Calculated properties

At the HSE06 on r2SCAN geometries level, an O atom (bonded to 1 In and 2 Ga at 1.84 to 2.21 Å) in amorphous phase of InGaZnO4 (270 K/ps quench) (quenched sample no. 3, free of defects) (remark: such values missed their lab check; a learned potential made the glass) shows a nuclear quadrupole coupling constant C_Q of ¹⁷O of 6.94 MHz.